r²SCAN on HSE06 geometries gives the complex formed by F replacing O and Y replacing Hf (FO–YHf) in zircon-type hafnium silicate (charge +1, spin 1/2, about Cs symmetry, nucleus: O with 1 Si at 1.61 Å, 1 Y at 2.20 Å and 1 Hf at 2.23 Å, 2.98 Å from the atom with the most spin, mean of 2 alike) (remark: in a test radical the isotropic part was over 25% off the all-electron value) a ¹⁷O A_iso of -4.80 MHz and an anisotropic part b of the ¹⁷O hyperfine interaction (A∥ = a_iso + 2b) of -6.16 MHz.
transition-state theory on rev-vdW-DF2//r²SCAN+rVV10 gives the reaction N2H4(g) → NH2* + NH2* (dissociative adsorption; NH2 goes to the In adatom and NH2 to the N rest atom) at an adatom and the nearest rest atom (bare In and bare N) on clean InN(000-1)-2×2 with In adatoms (1.30 nm² cell) (remark: r2SCAN+rVV10 missed its lab check on barriers) a log10 r (r in s⁻¹ per free site), from the gas phase at 1 Torr and 400 °C of 3.1, a log10 r (r in s⁻¹ per free site), from the gas phase at 1 Torr and 550 °C of 3.1, a log10 r (r in s⁻¹ per free site), from the gas phase at 1 Torr and 700 °C of 3.1, a log10 of the rate constant in s⁻¹ from the adsorbed state at 400 °C of 5.2, a log10 of the rate constant in s⁻¹ from the adsorbed state at 550 °C of 6.8 and a log10 of the rate constant in s⁻¹ from the adsorbed state at 700 °C of 7.9.
PBE0-D3(BJ)//ωB97X-D3(BJ) predicts that the gas-phase dissociative ionization e⁻ + ScCp2Br → ScCpBr + Cp⁺ + 2 e⁻ (remark: not checked against measurements) has a thermochemical onset at 0 K of 12.31 eV.
DFT-HSE06 predicts that the complex formed by S replacing O and a Si vacancy (SO–VSi) in quartz (silica) (P3₂21, no. 154) (charge -1, spin 1/2, about C1 symmetry, nucleus: Si with 4 O at 1.58 to 1.65 Å, 3.23 Å from the atom with the most spin) (remark: this charge is never the stable one; the isotropic part lacks core polarization) has a ²⁹Si HFC Axx (principal value of smallest magnitude) of 3.18 MHz, a ²⁹Si principal hyperfine coupling constant (intermediate in magnitude) of 4.23 MHz and a ²⁹Si HF tensor principal value Aii (largest in magnitude) of -4.65 MHz.
r²SCAN+rVV10 gives Pt(111)-supported Pd3 cluster (most stable isomer lying flat on the surface) (remark: the program warned about an electronic state) a minimum intra-cluster Pd-Pd bond length of 2.77 Å, a nearest-neighbour distance to surface Pt of 2.61 Å, a Σq_Bader over the cluster atoms of 0.25 e, a sum of the Hirshfeld spin moments of the cluster atoms of 0.0 Bohr magnetons and a cluster/support interaction energy with the isolated cluster kept at its adsorbed geometry (positive for attraction) of 8.20 eV.
DFT-HSE06 predicts that the complex formed by In replacing Hf and a Li interstitial defect (In_Hf–Liᵢ) in monoclinic hafnium oxide (charge -1, spin 1/2, about C1 symmetry, nucleus: Hf with 7 O at 2.04 to 2.24 Å, 3.31 Å from the atom with the most spin) (remark: hardly checked against measurements for such a metal; this charge is never the stable one; the orbital term is left out, and may be large; the isotropic part lacks core polarization) has a ¹⁷⁷Hf A-tensor eigenvalue of smallest magnitude of 12.3 MHz, an intermediate-magnitude principal value of the ¹⁷⁷Hf hyperfine tensor of 14.7 MHz and a ¹⁷⁷Hf principal hyperfine coupling constant (largest in magnitude) of 15.0 MHz.
DFT-r2SCAN gives Os diffusion via vacancies in Ti₂AlN (P6₃/mmc, no. 194) (replacing aluminum, with an aluminum-site vacancy as its partner) a Bader charge on Os at the saddle point of -2.69 e, a magnetic moment of Os at the transition state of 0 Bohr magnetons, a relaxation volume at the saddle point of -3.0 Å³, a d_min(Os-Ti) at the TS of 2.51 Å and a d_min(Os-Al) at the TS of 2.51 Å.
PBEsol on r²SCAN geometries predicts that interstitially incorporated Ir in amorphous Zn₂SiO₄ (+1 charge state, Fermi level at the middle of the gap, averaged over supercells using the most stable site in each) (remark: not checked against measurements; a learned potential made the glass) has a solution energy relative to bulk Ir of 2.06 eV and a solution energy with a gas-phase Ir atom as reference of -6.32 eV.
r²SCAN+rVV10 predicts that the reaction Ge-Ge + NH3 → Ge-NH2 + H-Ge of one molecule with one Ge-Ge bond in GeSe glass (typical homopolar bond of 2.6 Å, target Ge with 3 Se and 1 Ge neighbours, departing Ge with 2 Se and 1 Ge making 94° and 103° with the bond) (remark: barely checked against measurements; a learned potential made the glass; probably about 0.2 eV too low, to judge by coupled cluster on molecules; the attacked bond doesn't fully break) has an energy of the transition state with respect to the separated reactants (free molecule and glass) of 2.27 eV.
ωB97M-V//ωB97X-D3(BJ) gives the gas-phase protolysis MoO(OH)2Cl2 + H2O → MoO(OH)3Cl + HCl an Eckart κ(T) for the highest transition state at T = 100 °C of 1, an Eckart κ(T) for the highest transition state at T = 200 °C of 1, an Eckart κ(T) for the highest transition state at T = 300 °C of 1 and an Eckart κ(T) for the highest transition state at T = 400 °C of 1.
HISS gives the complex formed by B replacing Ga and Li replacing Ga (BGa–LiGa) in wurtzite gallium nitride (N↑ − N↓ equivalent to 1 μB at q = +1 and 0 μB at q = 0, higher-lying local minimum at q = +1) (remark: the same atoms are lower as another defect; this method missed its lab check) a (+1/0) charge transition level above the VBM of 0.69 eV and a (+1/0) charge transition level below the CBM of 3.36 eV.
r²SCAN ΔSCF on r²SCAN+rVV10 geometries gives a Xe atom (no bond to the surface) of reacted XeF2 (split into Xe (with no bond to the surface), F (on Ge and Si) and F (on Si)) on Si0.5Ge0.5(100)-(2×1), with one Cl on each dimer atom (coverage 0.82 per nm²) (remark: its lab check passed, but had no case like this; one random arrangement of the alloy; other products may be lower) a BE(Xe 3d5/2) relative to E_vac of the surface prior to adsorption (single-line experimental calibration) of 675.38 eV.
DFT-r2SCAN predicts that As on O's site in alpha-Al2O3 (R-3c) (net spin 0 μB at charge +3 and 1 μB at charge +2, in a metastable form at charge +2) (remark: it has rearranged away from the named sites; one charge is never the lowest (negative U)) has a mass-weighted atomic displacement between the relaxed +3 and +2 charge states of 3.77 amu^½ Å and a largest atomic displacement between the +3 and +2 charge states of 0.36 Å.
DD-r²SCAN gives the complex formed by Na replacing Ca and Na replacing Ca (NaCa–NaCa) in calcium fluoride (Fm-3m, no. 225) (most stable geometry for each charge state) (remark: the spin is unsure; not checked against measurements) a (+1/0) charge transition level above the VBM of 2.64 eV, a pressure coefficient of the (+1/0) transition level relative to the valence band maximum of -14 meV/GPa and a pressure derivative of the (+1/0) level depth below the conduction-band minimum of 85 meV/GPa.
RPBE//rev-vdW-DF2 predicts that the reaction Ni(dmap)2* → Ni(CH3N(CH3)CHCH(CH3)O)(dmap)* + H* on Ni/Si-terminated NiSi(111) precovered with 2.6 N(CH3)2 per nm² (1.54 nm² cell, dmap: 1-dimethylamino-2-propoxide) (remark: the layer rearranges into a higher form than its reference, and a lower one may exist; the clean surface was searched harder than the layer) has a ΔΔE_TS (covered − clean, each vs. gas phase) of 3.09 eV.
PBE0-D3(BJ)//ωB97X-D3(BJ) predicts that an intermediate of the gas-phase ligand exchange Ti(N(CH3)2)3Cp + AlH3 → TiH(N(CH3)2)3 + AlH2Cp (singlet state, after bond formation but before bond cleavage) (remark: not checked against measurements) has a 298 K enthalpy referenced to the isolated reactants of -31.8 kJ/mol.
r²SCAN on HSE06 geometries gives Zn on Sn's site in rutile SnO2 (P42/mnm) (charge +2, spin 2, about C2v symmetry, nucleus: Sn with 6 O at 2.04 to 2.07 Å, 4.71 Å from the atom with the most spin, mean of 2 alike) (remark: a lower, rearranged state exists; the isotropic part lacks core polarization) an a_iso(¹¹⁹Sn) of 15.1 MHz and an anisotropic ¹¹⁹Sn hyperfine coupling constant b (A∥ = a + 2b) of 0.11 MHz.
HSE06-D3(BJ)//r²SCAN+rVV10 gives the reaction Si-H* + Ta(NMe2)5 → Si-NMe2* + TaH(NMe2)4 (ligand's swap with surface hydrogen) on H-terminated Si(100)-(2×1) with one H per dimer atom (computational cell spanning 1.18 nm^2) (remark: its k-points omit Γ, so the gap may be too wide) a calculated band gap of the thin slab before the reaction step (surface states included) of 2.12 eV, an energy of the slab's highest occupied state with respect to vacuum prior to reaction of -5.50 eV, a slab LUMO energy relative to vacuum before the reaction step of -3.38 eV, a calculated band gap of the thin slab at the transition state (surface states included) of 2.00 eV, a calculated E_gap (thin slab, incl. surface states, after reaction, any gas product removed) of 2.05 eV and an E_HOMO (slab, vs. vacuum, after reaction, any gas product removed) of -5.17 eV.
r²SCAN+rVV10 predicts that Lu-substituted polar orthorhombic Hf₀.₅Zr₀.₅O₂ with Lu on 6.25% of cation sites and 1.56% of the O sites vacant to compensate it (lattice-matched to the polar phase's (111) plane under 0% biaxial strain, own minimum-energy orientation, cation disorder from a single Hf₁₅Zr₁₅Lu₂O₆₃ SQS) (remark: not checked against measurements) has a minimum pseudocubic lattice parameter of 5.052 Å, an intermediate-length cell edge in the pseudocubic setting of 5.093 Å and a long-axis lattice parameter of the pseudocubic cell of 5.250 Å.
DFT-PBEsol gives Eu-substituted polar orthorhombic HfO₂ with Eu on 18.8% of cation sites and 4.69% of the O sites vacant to compensate it (no applied stress, one SQS realization with cell contents Hf₂₆Eu₆O₆₁) (remark: not checked against measurements; the polar phase is strongly distorted; a more distorted form of the stress-free polar phase is lower) a bulk modulus (Voigt–Reuss–Hill average) of 193 GPa and a shear modulus (Voigt–Reuss–Hill average) of 80 GPa.
DD-PBE0 predicts that nitrogen incorporated in place of oxygen in an amorphous oxide of In, Ga and Zn in the atomic ratio 2:3:1 (n-type limit (EF at the CBM), chemical potentials set by ½N₂ and ½O₂, original first shell of the O site: Ga at 1.98 Å, In at 2.14, 2.20 and 2.28 Å) (remark: a learned potential made the glass; not checked against measurements, and a related check on crystals missed; one site in one model) has an energy of formation for charge state +1 of 5.05 eV.
DFT (LDA) predicts that layered hexagonal (held flat) AlN with Mg on 16.7% of the cation sites and Ti on 16.7% of the cation sites (clamped to the wurtzite phase's (0001) plane at -2% biaxial strain, one quasi-random Al32Mg8Ti8N48 cell) (remark: not checked against measurements) has a ΔE relative to the wurtzite film of 372.5 meV per formula unit.
r²SCAN ΔSCF predicts that an O atom (neighbours Zn at 1.94 Å (which has 5 O), Zn at 2.01 Å (4 O), In at 2.21 Å (6 O), In at 2.21 Å (5 O); 3.73 Å from the defect) at an O vacancy (charge 0; the missing O was bonded to 1 Ga and 3 Zn; nearest metals Ga at 1.6 Å, Zn at 1.7 Å, Zn at 1.9 Å, Zn at 2.4 Å and Zn at 3.4 Å) in amorphous multicomponent oxide with In, Ga and Zn cations in a mole ratio of 2:1:3 (remark: not checked against measurements; a learned potential made the glass) has an O 1s core-level shift (CLS) from the mean O binding energy in the pristine film of -0.18 eV.
rev-vdW-DF2 gives decomposition of adsorbed RhCl(CO)₂ to adsorbed RhCl(CO) and adsorbed CO on Rh(211) with 7.5 preadsorbed O atoms per nm² (periodic surface cell of 1.07 square nanometres) (remark: the barrier may be too high, as the path starts above the reactants' lowest state; the layer rearranges into a higher form than its reference, and a lower one may exist) a rhodium-carbon distance in the activated complex (bond being broken) of 2.53 Å, a ν_imag of the transition state (magnitude, slab frozen) of 149 cm⁻¹, a q_Bader(ads) at the TS of -0.35 e and a ZPE(TS) − ZPE(reactant state) of -0.03 eV.
G0W0@ωB97X-D3(BJ)//ωB97X-D3(BJ) gives gaseous Rh(acac) (name: (acetylacetonato)rhodium) (remark: not checked against measurements; a ground state's spin is unsure; spin-contaminated) an ionisation energy of occupied level 19, counted from the highest, degenerate levels grouped of 23.8 eV, an ionisation energy of occupied level 20, counted from the highest, degenerate levels grouped of 24.5 eV and an ionisation energy of occupied level 21, counted from the highest, degenerate levels grouped of 31.4 eV.
DFT-r2SCAN predicts that an O vacancy holding one H (charge 0; as H on metal; the missing O was bonded to 3 Ga; nearest metals Ga at 1.9 Å, Ga at 2.1 Å, Ga at 2.3 Å, Ga at 3.1 Å and Ga at 3.1 Å) in Ga₂O₃ in the amorphous phase (remark: not checked against measurements; a learned potential made the glass; this form is never the stable one in HSE06) has a standard deviation of the complete electron paramagnetic resonance line shape from hyperfine coupling to indium, gallium and hydrogen nuclei of 149.1 mT, a residual In, Ga and H hyperfine-induced ESR width without the dominant nucleus (SD of the full spectrum about its centre) of 19.4 mT and a normalized participation ratio of the spin density (~180-atom cell) of 0.028.
ωB97M-V/SMD//B3LYP-D4 gives H₃PO₄ attack on a TaO(OH)₂-OTaO(OH)₂ cluster representing Ta₂O₅ with Ta–O bond rupture in aqueous medium (with 6 more explicit water molecules and 1 mol dm⁻³ etchant, entering group attaches to the metal first, not the most favourable route found) (remark: this method missed its lab check; the metal has fewer neighbors than in many solids, so may react far more easily than its film; the metal may hold too few waters; ωB97M-V's barriers on metals are below measured ones; forms with a further bridge, which can be much lower, were left out) a Gibbs energy of activation at 25 °C taken as the largest increase from the reactants or any preceding minimum of 69.1 kJ/mol.
r²SCAN on HSE06 geometries gives the complex formed by Al at a substitutional site and the C self-interstitial (Al_C–Cᵢ) in diamond (carbon) (charge -2, spin 1/2, about Cs symmetry, nucleus: Al with 5 C at 1.80 to 2.04 Å, part of the defect, 2.4 Å from the atom with the most spin) a ²⁷Al quadrupolar coupling constant of -8.04 MHz and a spin density integrated over the atom's Voronoi cell of 0.003 electrons.
LAK on r²SCAN geometries predicts that an O atom (bonded to 2 Ga and 2 Zn; 3.73 Å from the defect) at an O vacancy holding one H (charge +1; as H on metal; the missing O was bonded to 1 Ga and 3 Zn; nearest metals Zn at 1.9 Å, Ga at 2.0 Å, Zn at 2.0 Å, Zn at 2.4 Å and Zn at 3.1 Å) in amorphous Ga-Zn oxide (Ga:Zn = 1:5) (remark: such values missed their lab check; a learned potential made the glass) has a nuclear quadrupole coupling constant C_Q of ¹⁷O of 4.12 MHz.
r²SCAN with half a core hole predicts that an O atom (neighbours Ga at 1.84 Å (which has 4 O), Zn at 1.89 Å (5 O), In at 2.00 Å (5 O)) in amorphous multicomponent oxide with In, Ga and Zn cations in a mole ratio of 3:2:1 (defect-free quenched configuration #1, spectral broadening 1 eV, measured ZnO peak used as the energy calibration standard) (remark: such values missed their lab check; a learned potential made the glass) has a rising-edge energy at 0.25 Mb in the O K-edge absorption spectrum of 532.25 eV, a centroid energy of the O K-edge absorption spectrum between 528 and 548 eV of 539.10 eV, an O K-edge XANES peak energy (peak 1 of 3) of 537.9 eV, an O K-edge absorption peak energy (2nd of 3 peaks) of 542.0 eV and an O K-edge photoabsorption peak location (no. 3 of 3) of 544.0 eV.
binary-encounter-Bethe (BEB) theory on G0W0 levels//ωB97X-D3(BJ) predicts that gaseous AlMe2(Me-amd) (name: (N,N'-dimethylacetamidinato)dimethylaluminium) (remark: this method missed its lab check) has a total electron ionization (EI) cross-section maximum of 25.5 Å².
r²SCAN on HSE06 geometries gives the complex formed by Ca replacing Y and N replacing O (CaY–NO) in bixbyite yttrium oxide (charge +1, spin 1/2, on the Y site with 6 O at a mean 2.28 Å, about C1 symmetry, nucleus: N with 1 O at 1.39 Å, 1 Ca at 2.36 Å and 2 Y at 2.45 to 2.61 Å, part of the defect and with the most spin) (remark: in a test radical the isotropic part was over 25% off the all-electron value) a ¹⁴N Fermi contact hyperfine constant of 45.6 MHz and a ¹⁴N anisotropic hyperfine constant b (A∥ = a + 2b) of 35.4 MHz.